First-principles data

## rock-salt ScSe (Fm-3m), +1.5% uniaxial strain along [110], other dimensions held
SevenNet-l3i5 (machine-learned potential) results
E_strained − E_unstrained: 1.699 meV per atom
applied uniaxial stress (σ > 0 for tension): 1.742 GPa

## rocksalt TiN, +2.4% strain along the [111] axis, no transverse cell relaxation
GFN1-xTB (tight binding) results
E_strained − E_unstrained: 6.722 meV per atom
applied uniaxial stress (σ > 0 for tension): 8.356 GPa

## cubic Laves phase ZrW2, biaxially strained by +1% in the (110) plane
MACE-MPA-0 (machine-learned potential) results
E_strained − E_unstrained: 4.261 meV per atom
direction-averaged in-plane stress σ_ip (positive for tension): 3.602 GPa

## zincblende GaP (F-43m), biaxially strained by -1.2% in the (001) plane
GFN1-xTB (tight binding) results
E_strained − E_unstrained: 2.211 meV per atom
direction-averaged in-plane stress σ_ip (positive for tension): -1.344 GPa

## B2AsSb (R3m), +3% strain along the [0001] axis, no transverse cell relaxation
PET-OMat-S+D3(BJ) (machine-learned potential) results
E_strained − E_unstrained: 11.08 meV per atom
applied uniaxial stress (σ > 0 for tension): 7.463 GPa

## cubic AlAs, uniaxial strain ε = -3% along [111]
PET-OMat-S (machine-learned potential) results
E_strained − E_unstrained: 8.204 meV per atom
applied uniaxial stress (σ > 0 for tension): -3.728 GPa

## Ge3Si (P3m1), biaxially strained by -3% in the (0001) plane
PET-OMat-S+D3(BJ) (machine-learned potential) results
E_strained − E_unstrained: 23.01 meV per atom
direction-averaged in-plane stress σ_ip (positive for tension): -5.797 GPa

## CdZnS2 (P-4m2), biaxially strained by -1.2% in the (001) plane
Stillinger-Weber (force field) results
E_strained − E_unstrained: 2.563 meV per atom
direction-averaged in-plane stress σ_ip (positive for tension): -1.548 GPa

## NaYSe2 (R-3m), under biaxial strain of -2.4% in the (0001) plane, other dimensions fixed
GGA-PBE results
E_strained − E_unstrained: 10.91 meV per atom
direction-averaged in-plane stress σ_ip (positive for tension): -2.925 GPa

## cubic LaH2, biaxially strained by -0.5% in the (001) plane
PET-MAD-S 1.6 (machine-learned potential) results
E_strained − E_unstrained: 0.255 meV per atom
direction-averaged in-plane stress σ_ip (positive for tension): -0.492 GPa

## In2AlN3 (P-3m1), uniaxial strain ε = +2.4% along [0001]
PET-MAD-S 1.6 (machine-learned potential) results
E_strained − E_unstrained: 8.192 meV per atom
applied uniaxial stress (σ > 0 for tension): 9.829 GPa

## ZnO (F-43m), +4.5% biaxial strain in the (111) plane
GGA-PBEsol results
E_strained − E_unstrained: 34.80 meV per atom
direction-averaged in-plane stress σ_ip (positive for tension): 10.38 GPa

## rocksalt CaTe, biaxially strained by -1% in the (111) plane
TPSS results
E_strained − E_unstrained: 1.533 meV per atom
direction-averaged in-plane stress σ_ip (positive for tension): -0.689 GPa

## wurtzite BN, biaxially strained by +2% in the (10-10) plane
PET-OMat-S (machine-learned potential) results
E_strained − E_unstrained: 13.82 meV per atom
direction-averaged in-plane stress σ_ip (positive for tension): 17.90 GPa

## stishovite (SiO2) (P4_2/mnm), uniaxial strain ε = -1% along [110]
PET-MAD-S 1.6 (machine-learned potential) results
E_strained − E_unstrained: 1.385 meV per atom
applied uniaxial stress (σ > 0 for tension): -5.840 GPa

## cubic ZnS, uniaxial strain ε = -2.4% along [111]
PBE+D3(BJ) results
E_strained − E_unstrained: 3.703 meV per atom
applied uniaxial stress (σ > 0 for tension): -2.477 GPa

## KO3Br (R3m), biaxially strained by +1.2% in the (0001) plane
vdW-DF-cx results
E_strained − E_unstrained: 0.658 meV per atom
direction-averaged in-plane stress σ_ip (positive for tension): 0.592 GPa

## zincblende CdTe (F-43m), biaxially strained by -2% in the (001) plane
LAK results
E_strained − E_unstrained: 4.124 meV per atom
direction-averaged in-plane stress σ_ip (positive for tension): -0.856 GPa

## ScGaN2 (R-3m), biaxially strained by +0.5% in the (0001) plane
RPBE results
E_strained − E_unstrained: 0.688 meV per atom
direction-averaged in-plane stress σ_ip (positive for tension): 2.243 GPa

## zincblende BeTe, under biaxial strain of +1.6% in the (001) plane, other dimensions fixed
LAK results
E_strained − E_unstrained: 4.945 meV per atom
direction-averaged in-plane stress σ_ip (positive for tension): 2.046 GPa

## HfSiC2 (R3m), under biaxial strain of +2.4% in the (0001) plane, other dimensions fixed
GGA-PBEsol results
E_strained − E_unstrained: 17.27 meV per atom
direction-averaged in-plane stress σ_ip (positive for tension): 8.494 GPa

## δ-TiH2 (Fm-3m), under biaxial strain of +2% in the (001) plane, other dimensions fixed
PET-MAD-S 1.6 (machine-learned potential) results
E_strained − E_unstrained: 4.426 meV per atom
direction-averaged in-plane stress σ_ip (positive for tension): 4.800 GPa

## Cu2O (Pn-3m), uniaxial strain ε = +0.5% along [001]
rigid-ion Morse (force field) results
E_strained − E_unstrained: -0.012 meV per atom
applied uniaxial stress (σ > 0 for tension): -0.062 GPa

## InGaN2 (P3m1), under biaxial strain of -3% in the (0001) plane, other dimensions fixed
GGA-PBEsol results
E_strained − E_unstrained: 30.47 meV per atom
direction-averaged in-plane stress σ_ip (positive for tension): -12.27 GPa

## Al3NP2 (P3m1), +1.6% biaxial strain in the (11-20) plane
GGA-PBEsol results
E_strained − E_unstrained: 5.168 meV per atom
direction-averaged in-plane stress σ_ip (positive for tension): 3.103 GPa

## rocksalt CaS, biaxially strained by +1.6% in the (111) plane
PET-OMat-S (machine-learned potential) results
E_strained − E_unstrained: 3.929 meV per atom
direction-averaged in-plane stress σ_ip (positive for tension): 1.645 GPa

## AlBP2 (P3m1), biaxially strained by +1% in the (11-20) plane
PET-OMat-S (machine-learned potential) results
E_strained − E_unstrained: 2.619 meV per atom
direction-averaged in-plane stress σ_ip (positive for tension): 2.573 GPa

## B3 AlP, +2% strain along the [111] axis, no transverse cell relaxation
GFN1-xTB (tight binding) results
E_strained − E_unstrained: 3.452 meV per atom
applied uniaxial stress (σ > 0 for tension): 2.533 GPa

## B2 PdCu (Pm-3m), uniaxial strain ε = +2% along [110]
MACE-MPA-0 (machine-learned potential) results
E_strained − E_unstrained: 1.847 meV per atom
applied uniaxial stress (σ > 0 for tension): 2.269 GPa

## AlB2N2P (P3m1), biaxially strained by +0.75% in the (0001) plane
LDA results
E_strained − E_unstrained: 1.510 meV per atom
direction-averaged in-plane stress σ_ip (positive for tension): 3.573 GPa

## zincblende GaSb, biaxially strained by +1.2% in the (001) plane
PBE+D3 results
E_strained − E_unstrained: 1.838 meV per atom
direction-averaged in-plane stress σ_ip (positive for tension): 0.902 GPa

## GaBP2 (R3m), under biaxial strain of +3% in the (0001) plane, other dimensions fixed
PBE+D3(BJ) results
E_strained − E_unstrained: 20.69 meV per atom
direction-averaged in-plane stress σ_ip (positive for tension): 6.629 GPa